When a carbon–silicon defect pair (C_O–Si_Zr) in baddeleyite (ZrO2) (charge +3, spin 1/2, on the O site with 3 Zr at a mean 2.09 Å, about C1 symmetry, nucleus: Zr with 6 O at 2.02 to 2.26 Å and 1 C at 2.73 Å, 2.73 Å from the atom with the most spin) is calculated with r²SCAN on HSE06 geometries, the quadrupole coupling eQVzz/h of ⁹¹Zr is 53.4 MHz and the net spin on the atom (in its Voronoi cell) is 0.083 electrons. When solute Fe atoms in TaC (Fm-3m, No. 225) (chemical potentials bounded by the elemental phases or spontaneous vacancy formation, competing compounds not considered) is calculated with RPBE on r²SCAN geometries (remark: not checked against measurements), the equilibrium activation energy of diffusion as an interstitial, from its most stable site (Ta-rich) is 5.29 eV and the equilibrium activation energy of diffusion as an interstitial, from its most stable site (C-rich) is 5.71 eV. When the aqueous [TiF2(H2O)4]²⁺/⁺ couple is calculated with PBE0-D3(BJ)/SMD//B3LYP-D4 with 12 explicit outer waters (remark: the method's mean absolute error on like measurements is 0.19 V), the standard reduction potential vs SHE is 0.46 V. When the reaction PH* → H* + P* on Al-terminated NiAl(100) is calculated with r²SCAN+rVV10//rev-vdW-DF2 (remark: not checked against measurements), the reaction energy (each species adsorbed separately) is -0.63 eV.